First-principles data

At the r²SCAN on HSE06 geometries level, B on Al's site next to interstitial N in wurtzite AlN [P63mc] (charge +1, spin 1, about Cs symmetry, nucleus: N with 1 N at 1.27 Å and 2 Al at 1.89 Å, part of the defect, 1.27 Å from the atom with the most spin) (remark: the ground state is unsure; in a test radical the isotropic part was over 25% off the all-electron value) shows an isotropic part of the nitrogen-14 hyperfine tensor of 18.8 MHz and a ¹⁴N dipolar HFCC A_dip (A∥ = A_iso + 2A_dip) of 11.5 MHz.